Simulation summary

Q: What does PBEsol on rescaled r2SCAN geometries give for Br bound to a monovacancy in cubic palladium (Pd) in Fm3̄m (Br adjacent to 12 Pd, relative to the vacancy-free host and Br₂ gas) (remark: not checked against measurements; run without spin, though r2SCAN would give the crystal moments)?
A: The heat of solution without zero-point correction is 1.05 eV and the heat of solution with the ZPE correction calculated in r2SCAN is 1.05 eV.

Task: estimate the HSE06 on r2SCAN geometries result for a single interstitial Ir atom in a-Si₄O₅N₂ (charge state +2, E_F at midgap, averaged over the lowest-energy site of each cell) (remark: not checked against measurements; a learned potential made the glass).
Answer: E_sol (ref. free Ir atom) -0.89 eV